Calculations on TiFeBiSrO₆ (R3, #146) (temp. 300 K) with r2SCAN+U yield a lattice thermal conductivity of 2.8 W/(m·K), an isotopically pure κph of 2.8 W/(m·K), a κL at 100 nm grain size of 2.0 W/(m·K), a lattice thermal diffusivity (D_lat) of 1.0 mm²/s, an isochoric heat capacity Cv of 2.70 MJ/(m³ K) and a heat-capacity-weighted anharmonic linewidth-to-frequency ratio in percent of 4.0.
With r2SCAN meta-GGA, we obtain for lithium gallium nitride (Ia-3, #206) a Li phonon band center of 453 1/cm, a Ga phonon band center of 228 1/cm and a N phonon band center of 478 1/cm.
With HSE06 hybrid DFT, we obtain for the thallium erbium telluride TlErTe₂ (R-3m, #166) an optical dielectric constant of 8.68, a refraction index of 2.95, an optical birefringence of 0.118, a reflectance R (hν < Eg) of 0.243 and an electronic polarisability of 23.0 Å³ per formula unit.
Calculations on K2Ti(IO3)6 (R-3) (at 600 K) with r2SCAN meta-GGA yield a lattice thermal conductivity of 1.0 W/(m·K), an isotopically pure κph of 1.0 W/(m·K), a κL at 100 nm grain size of 0.99 W/(m·K), a lattice thermal diffusivity (D_lat) of 0.42 mm²/s, an isochoric heat capacity Cv of 2.48 MJ/(m³ K) and a heat-capacity-weighted anharmonic linewidth-to-frequency ratio in percent of 6.8.
Calculations on the lithium manganese vanadium fluoride LiMnVF₆ (P321, #150) with r2SCAN+U yield a 1D u_rms(Li) at 298 K of 0.122 angstrom, a 1D u_rms(Mn) at 298 K of 0.088 angstrom, a 1D u_rms(V) at 298 K of 0.077 angstrom and a 1D u_rms(F) at 298 K of 0.106 angstrom.
Calculations on the calcium aluminum arsenide Ca₃Al₂As₄ (C2/c, #15) (temp. 300 K) with r2SCAN meta-GGA yield a third- to second-order force ratio F3/F2 in percent at classical thermal displacements of 18, a percentage contribution of four-phonon processes to the scattering of heat-carrying phonons of 20 and an off-diagonal contribution to lattice thermal conductivity in percent of 12.
Calculations on Sr₃BO₃As (P6₃/mmc, #194) (temp. 600 K) with r2SCAN meta-GGA yield a frequency below which phonons contribute 50% of κL in 100 nm grains of 61 1/cm and a frequency below which phonons contribute 90% of κL in 100 nm grains of 211 1/cm.
Calculations on the barium erbium copper sulfide BaErCuS₃ (Cmcm, #63) (temp. 300 K) with r2SCAN meta-GGA yield a third- to second-order force ratio F3/F2 in percent at classical thermal displacements of 19, a percentage contribution of four-phonon processes to the scattering of heat-carrying phonons of 16 and an off-diagonal contribution to lattice thermal conductivity in percent of 5.
Calculations on Cu2Ga2SeS3 (C2) with r2SCAN meta-GGA yield a maximum longitudinal piezoelectric stress coefficient of 0.10 C/m², a longitudinal d_max of 0.8 pC/N, a highest shear-mode piezoelectric charge coefficient of 1.3 pC/N, a hydrostatic piezoelectric strain coefficient (magnitude) of 0.6 pC/N, a maximum longitudinal piezoelectric voltage coefficient g33* of 9.3 mV m/N and a maximum k_t² of 0.1 %.
With r2SCAN+U, we obtain for Na4NiTeO6 (P-1) (remark: without LO-TO splitting) a maximum zone-center phonon frequency (no LO-TO splitting) of 678 1/cm.
With r2SCAN + spin-orbit coupling, we obtain for positive charge carriers (holes) in β-vanadium pentoxide a Seebeck coefficient at 900 K and a carrier concentration of 1e+18 cm⁻³ of 858 uV/K, a Seebeck coefficient at 900 K and a carrier concentration of 1e+19 cm⁻³ of 660 uV/K, a Seebeck coefficient at 900 K and a carrier concentration of 1e+20 cm⁻³ of 462 uV/K and a Seebeck coefficient at 900 K and a carrier concentration of 1e+21 cm⁻³ of 267 uV/K.
With r2SCAN meta-GGA, we obtain for β-NaFeO2-type cadmium germanium nitride a highest thickness-shear piezoelectric coupling K² of 4.2 %, a largest effective transverse piezoelectric coefficient of a clamped film of 0.87 C/m² and an energy-harvesting figure of merit FOM_max of 7.0 GPa.